Calculated properties

* Si(110), with one H on each top Si atom, then modified (added HCl: 1.6 per nm²), recoil ejection of SiHCl2 from the surface, kick along the outward normal to the group SiHCl2 as a whole, which has 1 Si-Si bond to the surface and whose Si lies 1.09 Å below the highest atom, 1.25 nm² cell at 0 K: r2SCAN length of its Si-Si bond to the surface (before the kick) 2.36 Å, mean Si-Cl bond length within the group (before the kick) 2.06 Å, Si-H bond length within the group (before the kick) 1.48 Å, total Bader charge of the group (before the kick) -0.25 e